DFT results

a 6-atom Al cluster on monolayer 1T-HfS2, unreacted with the surface by PBEsol (remark: the same calculation in r2SCAN+rVV10 missed its lab check; a larger cell may hold a lower, longer shape) → energy of the heaped or upright form less the flat-lying form -0.21 eV